DFT results

Compound  Case  Theory  Ionization potential [eV]
ZrSn₂Se₆  two-dimensional (2D) nanosheet  PBEsol  6.1